First-principles data

Q: What does HSE06 hybrid DFT give for BaPbLu4O8 (Amm2)?
A: The calculated band gap is 4.07 eV.

Task: estimate the HSEsol+SOC result for orthorhombic BaAsF (Cmcm) (+2% biaxial strain in the (001) plane).
Answer: calculated band gap 0.00 eV

Q: What does mBEEF give for hexagonal Ba2Zn2SiPb (P-6m2)?
A: The calculated band gap is 0.00 eV.

Q: What does optB86b-vdW give for monoclinic diphosphorus trisulfide (P2S3) (P21/c)?
A: The calculated band gap is 2.19 eV.